Simulation summary

When Al4ZrTiO10 (Amm2) is calculated with rigid-ion Morse (force field), the cell volume per atom is 10.7 Å³ per atom.
We ran r2SCAN on AgSn2Se3 (Immm) (+1% biaxial strain in the (001) plane) and found that its cell volume per atom is 24.7 Å³ per atom.
We ran PET-OMat-S (machine-learned potential) on BeTiIrAl (F-43m) and found that its cell volume per atom is 13.5 Å³ per atom.
We ran rVV10 on C6H2Al2Cl2O4 (P-1) and found that its cell volume per atom is 12.6 Å³ per atom.
We ran PET-OMat-S (machine-learned potential) on InAl4NAs4 (R3m) and found that its cell volume per atom is 21.8 Å³ per atom.
We ran HSE06 on rhombohedral B13C2 and found that its cell volume per atom is 7.4 Å³ per atom.
We ran LDA on BiTe2Br4 (P-1) and found that its cell volume per atom is 33.3 Å³ per atom.
When Zr2TiPt4Si4 (Immm) (-1.2% uniaxial strain along [010]) is calculated with PBEsol, the cell volume per atom is 15.7 Å³ per atom.